DFT results

Formula & Case & Functional & Remark & Result \\
\hline
CH₃C(CH₃)CH₃ adsorbed on the Ru (0001) facet & - & rev-vdW-DF2 & - & net QTAIM charge on the adsorbate -0.20 e; work-function difference between the surface with and without the adsorbate, one adsorbate per 1.02 nm² -0.71 eV; largest harmonic frequency of the adsorbed species 2928 cm⁻¹ \\
cyclo-C(CHCH)CHCHCHCH adsorption structure on Mo(110) & - & rev-vdW-DF2 & - & net QTAIM charge on the adsorbate -1.76 e; work-function difference between the surface with and without the adsorbate, one adsorbate per 1.12 nm² -0.71 eV; largest harmonic frequency of the adsorbed species 3083 cm⁻¹ \\
FeCp2 adsorbed on α-cristobalite SiO2(101) with 4.9 single silanols per nm² & coverage 0.61 × 10¹⁴ cm⁻², molecular state & r²SCAN+rVV10 & - & net atoms-in-molecules (Bader) charge on the adsorbate 0.03 e; ΔE_vac on adsorption -0.46 eV \\
BOC(CH₃)(CHC(CH₃)(O))/Rh(211) & - & rev-vdW-DF2 & - & net QTAIM charge on the adsorbate -0.31 e; work-function difference between the surface with and without the adsorbate, one adsorbate per 1.07 nm² -0.42 eV; largest harmonic frequency of the adsorbed species 3022 cm⁻¹ \\
MoO₂Cl₂ on Si(100)-(2×1) bearing a NH₂–H pair on every dimer in the same-side (non-alternating) arrangement along the row & coverage 0.85 × 10¹⁴ cm⁻², molecular state & r²SCAN+rVV10 & at best metastable, as a reacted form is lower in r2SCAN+rVV10 & net atoms-in-molecules (Bader) charge on the adsorbate -0.24 e; ΔE_vac on adsorption 1.16 eV \\
GaCl₃ bound to hydroxylated α-Al₂O₃(0001), areal density of bridging OH 15.3/nm² & coverage 0.73 × 10¹⁴ cm⁻², molecular state & r²SCAN+rVV10 & - & net atoms-in-molecules (Bader) charge on the adsorbate -0.11 e; ΔE_vac on adsorption 1.14 eV \\
TaH3 adsorbed on N-terminated ε-TaN(10-11) & - & rev-vdW-DF2 & - & net QTAIM charge on the adsorbate 0.20 e; work-function difference between the surface with and without the adsorbate, one adsorbate per 1.12 nm² 0.49 eV; largest harmonic frequency of the adsorbed species 1713 cm⁻¹ \\
hexafluorobutadiene adsorbed on TiN(111), with a full layer of NH in the places of the next N & coverage 1.08 × 10¹⁴ cm⁻², molecular state & r²SCAN+rVV10 & an idealized termination & net atoms-in-molecules (Bader) charge on the adsorbate -0.04 e; ΔΦ_ads 0.02 eV \\
CH₃CH₂C adsorbed on C54-TiSi₂(111) with Si termination & - & rev-vdW-DF2 & - & net QTAIM charge on the adsorbate -1.72 e; work-function difference between the surface with and without the adsorbate, one adsorbate per 1.36 nm² -0.20 eV; largest harmonic frequency of the adsorbed species 3006 cm⁻¹ \\
CH2F2 adsorbed on fluorinated monoclinic HfO2(-111), with 18.3 F per nm² & coverage 0.76 per nm², intact & r²SCAN+rVV10 & the surface is metastable, as it has a lower form & net atoms-in-molecules (Bader) charge on the adsorbate 0.03 e; ΔE_vac on adsorption -0.30 eV \\